Computed values

According to r²SCAN, a Cd8Sr3Ge4(116) slab (I4/mmm) (CdGe2 termination above Sr3Cd6) has an E_vac − E_F of 3.92 eV.
At the r²SCAN level, a configurationally random alloy of Zn0.75Co0.25Pt (P4/mmm) shows a mean separation between nearest-neighbor cobalt atoms of 2.71 angstrom, an average Co–Zn nearest-neighbor distance of 2.82 angstrom, an average Co–Pt nearest-neighbor distance of 2.66 angstrom, a mean separation between nearest-neighbor zinc atoms of 2.85 angstrom and an average Zn–Pt nearest-neighbor distance of 2.66 angstrom.
At the r2SCAN+rVV10 with HSE06 band edges level, interstitial Cd in CaAl2Si2-type Cd2BaAs2 (remark: further charges may be stable) shows a (+/2+) thermodynamic transition level above the valence band edge of 0.75 eV and a (+/2+) thermodynamic transition level below the conduction band edge of 0.23 eV.
At the r²SCAN level, an AuAgBa4O6(110) slab (Cmcm) (Ag termination above O and 2 Ba, from the bulk band edges) shows an E_vac − E_CBM of 1.33 eV.
According to r2SCAN+rVV10, a configurationally random alloy of Mg0.889Pb0.111Se (Fm-3m) has a ΔH_f of -1.35 eV per atom.
According to r2SCAN+rVV10 with HSE06 band edges, a Mg-on-Ag antisite defect in MgAg2SiTe4 (I-42m) (in the growth that favours it most) has a ΔE_f(q = +1) with the Fermi energy at the VBM of -0.10 eV and a ΔE_f(q = 0) with the Fermi energy at the VBM of 1.30 eV.
At the r2SCAN+rVV10 level, a configurationally random alloy of GaP0.756Sb0.244 (F-43m) shows a cell volume per atom of 21.9 Å³/atom.
According to r2SCAN with HSE06 band edges, a substitutional Li impurity at the Ca site in CaSrO2 (I41/amd) has an unpaired electron number in the q = +1 state of 0.00, an unpaired electron number in the q = 0 state of 1 and an unpaired electron number in the q = -1 state of 0.00.